Computed values

Calculations on CFCOH adsorbed on Rh(211) with rev-vdW-DF2 yield a d_min(C–Rh), adsorbate C to surface Rh of 2.04 Å, an O-H bond length of the adsorbed species of 0.98 Å, an O-C bond length of the adsorbed species of 1.36 Å, a C–C bond length in the adsorbate of 1.46 Å and a C-F bond length of the adsorbed species of 1.37 Å.